Calculated properties

1. 2H-molybdenum ditelluride: PBEsol+DMFT max. long-lived d moment (PM state) 0.057 Bohr magnetons, max. instantaneous d moment 1.786 Bohr magnetons
2. Ca2PdO4 [Cmmm]: PBEsol+DMFT max. long-lived d moment (PM state) 0.000 Bohr magnetons, max. instantaneous d moment 1.111 Bohr magnetons
3. NbCrN [P4/nmm], +2% uniaxial strain along [001]: PBEsol+DMFT max. long-lived d moment (PM state) 0.096 Bohr magnetons, max. instantaneous d moment 1.922 Bohr magnetons, quasiparticle mass enhancement 1.227
4. Sr2RuGa [R3m], -0.75% biaxial strain in the (0001) plane: PBEsol+DMFT max. long-lived d moment (PM state) 0.097 Bohr magnetons, max. instantaneous d moment 1.376 Bohr magnetons, quasiparticle mass enhancement 1.087
5. MnFe2Co3Si6 [C2/m]: PBEsol+DMFT max. long-lived d moment (PM state) 0.316 Bohr magnetons, max. instantaneous d moment 1.723 Bohr magnetons, quasiparticle mass enhancement 1.423
6. delafossite PdCoO2, +1.2% biaxial strain in the (0001) plane: PBEsol+DMFT max. long-lived d moment (PM state) 0.076 Bohr magnetons, max. instantaneous d moment 1.038 Bohr magnetons, quasiparticle mass enhancement 1.237
7. Hf3TiN [Pm-3m]: PBEsol+DMFT max. long-lived d moment (PM state) 0.402 Bohr magnetons, max. instantaneous d moment 1.664 Bohr magnetons, quasiparticle mass enhancement 1.202
8. BaCoPtP2 [I-4m2]: PBEsol+DMFT max. long-lived d moment (PM state) 0.618 Bohr magnetons, max. instantaneous d moment 1.501 Bohr magnetons, quasiparticle mass enhancement 1.581
9. Ni2SnSb [R-3m]: PBEsol+DMFT max. long-lived d moment (PM state) 0.062 Bohr magnetons, max. instantaneous d moment 0.949 Bohr magnetons, quasiparticle mass enhancement 1.226
10. Ta3NbN4 [Pmm2]: PBEsol+DMFT max. long-lived d moment (PM state) 0.000 Bohr magnetons, max. instantaneous d moment 1.568 Bohr magnetons, quasiparticle mass enhancement 1.021
11. ZrTiNi2Ge4 [P4mm]: PBEsol+DMFT max. long-lived d moment (PM state) 0.154 Bohr magnetons, max. instantaneous d moment 1.625 Bohr magnetons, quasiparticle mass enhancement 1.228
12. Nb2InC [R-3m], on the lattice of Zr2InC: PBEsol+DMFT max. long-lived d moment (PM state) 0.133 Bohr magnetons, max. instantaneous d moment 1.712 Bohr magnetons, quasiparticle mass enhancement 1.111
13. TiNbSe4 [P2/m]: PBEsol+DMFT max. long-lived d moment (PM state) 0.161 Bohr magnetons, max. instantaneous d moment 1.696 Bohr magnetons, quasiparticle mass enhancement 1.124
14. MnNiAl2 [Cmmm]: PBEsol+DMFT max. long-lived d moment (PM state) 2.171 Bohr magnetons, max. instantaneous d moment 2.697 Bohr magnetons
15. cobalt phosphosulfide (CoPS) [Pmn21]: PBEsol+DMFT max. long-lived d moment (PM state) 0.008 Bohr magnetons, max. instantaneous d moment 1.303 Bohr magnetons
16. HfTiTaN3 [I4mm]: PBEsol+DMFT max. long-lived d moment (PM state) 0.129 Bohr magnetons, max. instantaneous d moment 1.469 Bohr magnetons, quasiparticle mass enhancement 1.109
17. ZnLa2VO6 [R-3]: PBEsol+DMFT max. long-lived d moment (PM state) 0.970 Bohr magnetons, max. instantaneous d moment 1.524 Bohr magnetons
18. TiTa7 [P4/mmm]: PBEsol+DMFT max. long-lived d moment (PM state) 0.289 Bohr magnetons, max. instantaneous d moment 1.630 Bohr magnetons, quasiparticle mass enhancement 1.052
19. TaMo3 [Immm]: PBEsol+DMFT max. long-lived d moment (PM state) 0.065 Bohr magnetons, max. instantaneous d moment 1.755 Bohr magnetons, quasiparticle mass enhancement 1.080
20. Co2Ir [P-6m2]: PBEsol+DMFT (remark: not the ground state) max. long-lived d moment (PM state) 0.843 Bohr magnetons, max. instantaneous d moment 1.643 Bohr magnetons, quasiparticle mass enhancement 2.049
21. Ta5MoSi2 [P-4m2]: PBEsol+DMFT max. long-lived d moment (PM state) 0.092 Bohr magnetons, max. instantaneous d moment 1.734 Bohr magnetons, quasiparticle mass enhancement 1.017
22. BaRh2P2 [I4/mmm]: PBEsol+DMFT max. long-lived d moment (PM state) 0.088 Bohr magnetons, max. instantaneous d moment 1.206 Bohr magnetons, quasiparticle mass enhancement 1.070
23. V3Zn6Al2Ga [C2/m], -2.25% biaxial strain in the (001) plane: PBEsol+DMFT max. long-lived d moment (PM state) 0.261 Bohr magnetons, max. instantaneous d moment 1.933 Bohr magnetons, quasiparticle mass enhancement 1.306
24. CrB-type VB [Cmcm], +1.2% biaxial strain in the (100) plane: PBEsol+DMFT max. long-lived d moment (PM state) 0.065 Bohr magnetons, max. instantaneous d moment 1.767 Bohr magnetons, quasiparticle mass enhancement 1.180